Simulation summary

Ge [R-3m, rhombohedral]
functional: rev-vdW-DF2
theoretical band gap: 0.0 eV

Ge3Se2S4 [P-1, triclinic]
functional: PBE+D3(BJ)
remark: doubtful: the gap is so narrow that the bands may be inverted
mean electron effective mass: 0.28 electron masses

GaSbO4 [P3121], on the lattice of GaAsO4
functional: PBE0@PBE
theoretical band gap: 4.4 eV

ordered ScTe0.5Se0.5 [R-3m, rhombohedral], in the unit cell of Bi2TeSe
functional: optB88-vdW
density of states within about 0.2 eV of the Fermi level: 1.170 states/eV per atom